Computed values

Task: estimate the LDA on PBEsol geometries result for random substitution of osmium by aluminum in OsAl (Pm-3m, No. 221) (Os-site fraction 12%, overall site fraction 6.1/100).
Answer: DOS at E<sub>F</sub> 0.55 states/(eV atom)